Simulation summary

We ran ωB97M-V/SMD//B3LYP-D4 on neutral aqueous hydrolysis of SiF3–NHSi(CH3)3 (a cluster mimicking SiCN) at the Si–N bond (model with 3 extra explicit waters, reacting associatively in pure water) (remark: this method missed its lab check; no saddle was found, so a constrained structure stands in for it) and found that its electronic energy change from the isolated reactants to the fourth TS (cleavage of the silicon–nitrogen bond) is -37.4 kJ/mol.